Computed values

Crystal & Symmetry & Case & Functional & Remark & Result \\
\hline
Al-terminated θ-CuAl2(001) with one Cu atom 3.5 Å below the surface replaced by Sb & - & - & rev-vdW-DF2 & this method missed its lab check on pure metals & energy change on replacing one copper atom with antimony drawn from gaseous SbH3 less 3/2 H2, the removed atom going to solid copper 0.73 eV \\
alpha-quartz SiO2 & P3221 & fluorine interstitial defect & HSE & the guest may have taken a host atom's site & shortest F–Si separation, defect charge +1 1.68 Å \\
amorphous indium gallium zinc oxide with an atomic ratio of In:Ga:Zn = 4:2:3 & - & O atom (bonded to 2 In, 1 Ga and 1 Zn at 1.83 to 2.33 Å), defect-free, quenched sample 3 & HSE06 on r2SCAN geometries & such values missed their lab check; a learned potential made the glass & ¹⁷O NMR quadrupolar coupling parameter C_Q -3.94 MHz \\
gas-phase abstraction reaction of NbF5 with SiCl3 to give NbF4 and SiCl3F & - & - & ωB97X-D3(BJ) & - & change in entropy from reactants to products at 298 K and 1 bar 4.8 J/(mol K); change in zero-point energy on reaction 0.9 kJ/mol \\
Al3Sc & Pm-3m & sodium diffusion by exchange with a vacancy, on Al's site, paired with a vacancy of Al & PBEsol on r2SCAN geometries & the same calculation in r2SCAN missed its lab check & Q at fixed vacancy concentration 0.99 eV \\
low-density a-InGaZnO4 (ρ = 5.53 g/cm³) & - & Ga atom (neighbours O at 1.80, 1.84 and 1.87 Å; H at 1.72 Å; nearest metal In at 3.15 Å; 1.72 Å from the defect) at an O vacancy holding one H (charge -1; as H on metal; the missing O was bonded to 2 In, 1 Ga and 1 Zn; nearest metals Zn at 1.9 Å, Ga at 2.0 Å, In at 2.6 Å, In at 2.8 Å and Ga at 3.2 Å) & LAK on r2SCAN geometries & such values missed their lab check; a learned potential made the glass; metals trap two of the electrons, and in HSE06 such forms are almost never as stable as charge +1 & ⁷¹Ga quadrupole coupling C_Q (eQV_zz/h) -23.7 MHz; quadrupolar asymmetry parameter ηQ 0.63 \\
WCl5(AsH3)⁺ → Cl⁺ + WCl4(AsH3) in the gas phase & - & - & ωB97M-V//ωB97X-D3(BJ) & not checked against measurements; far from the other functionals & 0 K dissociation energy 7.17 eV \\
MoOF3 adsorbed on Mo(111) & - & - & detailed balance with unit sticking on r2SCAN+rVV10//rev-vdW-DF2 & the same calculation in rev-vdW-DF2 missed its lab check on binding energies; some starts fell apart, so it may be short-lived & log10(k_des/s⁻¹) at 200 °C -46.3; log10(k_des/s⁻¹) at 300 °C -34.9; log10(k_des/s⁻¹) at 400 °C -26.9 \\
the reaction Al(Me-amd)Cl* → AlCl* + Me-amd* on Al-terminated RuAl(100) & - & Me-amd: N,N'-dimethylacetamidinate & r2SCAN+rVV10//rev-vdW-DF2 & this method puts whole depositions too far uphill & ΔE_rxn (species adsorbed separately) 0.24 eV \\
Si dangling bond (backed by three O) with added F near the interface of SiO2 on Si(001) (model 4) & - & 3.8 Å into the amorphous SiO2 from interface 1 & r²SCAN & one site in one model; the site was built around H, so may be tight; a lower structure may be missing; not checked against measurements & binding energy (positive if bound) relative to interstitial F 6.4 Å into the amorphous SiO2 (Fermi level at the VBM of Si) 3.60 eV; binding energy (positive if bound) relative to interstitial F 6.4 Å into the amorphous SiO2 (Fermi level at mid-gap of Si) 3.60 eV; binding energy (positive if bound) relative to interstitial F 6.4 Å into the amorphous SiO2 (Fermi level at the CBM of Si) 3.60 eV \\
zinc-blende ZnS & F-43m & vacancy of Zn, in its lowest form at each charge & HSE & not checked against measurements & trap level Et − Ev (0/2−) 0.99 eV; ∂(ε(0/-2) − E_VBM)/∂P -30 meV/GPa; ∂(E_CBM − ε(0/-2))/∂P 93 meV/GPa \\
conversion of adsorbed Rh(CH2CHCH2)3 and adsorbed hydrogen into adsorbed Rh(CH2CHCH2)2 and adsorbed CH3CHCH2 on Rh(211) & - & - & optB88-vdW//rev-vdW-DF2 & the same calculation in rev-vdW-DF2 missed its lab check; the saddle is only one stage's, and another may be higher; DFT didn't follow the whole path & E_act vs. separately adsorbed reactants 1.13 eV \\
W in place of one Al atom 2.4 Å below the Al(111) surface & - & - & rev-vdW-DF2 & this method missed its lab check on pure metals & energy to replace one aluminum atom with tungsten using the elemental solids as reservoirs 0.04 eV; segregation energy relative to the equivalent site 4.7 Å below the surface (negative if this site is favored) 0.40 eV \\
gas-phase dissociative ionization e⁻ + W(OMe)3 → W(OMe)2 + OCH3⁺ (rearranged) + 2 e⁻ & - & - & r2SCAN-D4//ωB97X-D3(BJ) & not checked against measurements; a ground state's spin is unsure & thermochemical threshold Eth(0 K) 11.26 eV \\
polar orthorhombic (Pca21) Hf0.5Zr0.5O2 with Y on 6.25% of the cation sites and compensating vacancies on 1.56% of the O sites & - & (111) film at 0% biaxial strain, one quasi-random Hf15Zr15Y2O63 cell, lowest unconstrained path found for polarization reversal in 32 formula units & r2SCAN+rVV10 & not checked against measurements & ferroelectric switching barrier 41.9 meV per formula unit \\
perovskite-phase BaTiO3 & - & (110) film clamped to the lattice of SrRuO3, space group Amm2 & r2SCAN+rVV10 & not checked against measurements & effective coordination number (ECN) of titanium 5.4; largest Ti displacement magnitude u_max from ideal positions 0.16 Å; largest O displacement magnitude u_max from ideal positions 0.02 Å \\
Si(111), with one H on each top Si atom, after replacing 0.9 H per nm² by Br & - & 1.15 nm² cell & r2SCAN+rVV10 & from a provisional projection & average back-bond ICOHP to Si before surface modification (bonds that stay intact, surface Si that receives 1 added Br) -5.55 eV; mean ICOHP of remaining silicon–silicon back bonds after the modification at surface Si attached to 1 added Br -5.57 eV \\
gas-phase reaction SiH3(NMe2) → SiH(NMe2) + H2 & - & - & PBE0-D3(BJ) & - & enthalpy of reaction at 298 K 156.1 kJ/mol; ΔS(298 K, 1 bar) for the reaction 110 J/(mol K) \\
W(110) with 3.5 Br/nm² on the terrace & - & etch step *WBr + *Br → WBr2(g) (the W is an adatom, and takes Br from the terrace), 1.13 nm² cell & rev-vdW-DF2//r2SCAN+rVV10 & not checked against measurements; its electronic state is in doubt & reaction energy to the adsorbed products, before desorption -0.15 eV \\
gas-phase dissociation RhCp → Rh + Cp & - & - & B2GP-PLYP-D3(BJ)//ωB97X-D3(BJ) & not checked against measurements; a ground state's spin is unsure; an atom's spin-orbit lowering may be too small & bond dissociation energy D_0 3.23 eV \\
H atom transfer from adsorbed Si3H8 to the Si-terminated (112) surface of tetragonal WSi2, leaving SiH3SiH2SiH2* & - & - & RPBE//rev-vdW-DF2 & - & saddle-point energy with respect to the gaseous reactant 0.70 eV \\
amorphous indium gallium zinc oxide with an atomic ratio of In:Ga:Zn = 4:1:1 & - & In atom (with a share of the trapped electrons; neighbours O at 2.15, 2.15, 2.22 and 2.30 Å; nearest metal In at 2.98 Å; 1.91 Å from the defect) at an O vacancy (charge 0; the missing O was bonded to 4 In; nearest metals In at 1.7 Å, In at 1.9 Å, In at 2.4 Å, In at 2.7 Å and In at 3.5 Å) & LAK on r2SCAN geometries & such values missed their lab check, which had only other elements; a learned potential made the glass & indium-115 quadrupolar coupling C_Q 302 MHz; quadrupolar asymmetry parameter ηQ 0.57 \\
amorphous In-Ga-Zn oxide (In:Ga:Zn = 2:1:1) & - & Zn atom (bonded to 4 O; 2.55 Å from the defect) at interstitial H (charge +1; as a hydroxyl; nearest metals Zn at 2.5 Å, In at 2.7 Å, In at 2.8 Å, In at 3.2 Å and In at 3.2 Å) & r²SCAN & not checked against measurements; a learned potential made the glass; without the cell's charged background, about 0.2 eV higher per unit of positive charge; with the core hole its sign may differ & Zn 1s binding energy shift in the initial-state approximation, relative to the Zn mean in the pristine film 0.10 eV; defect-induced initial-state shift in the Zn 1s binding energy of the same atom 0.10 eV \\
gaseous InCl2(NSi2H6) & - & name: dichloro(disilylamido)indium & ωB97X-D3(BJ) & - & energy of zero-point vibrations 1.621 eV \\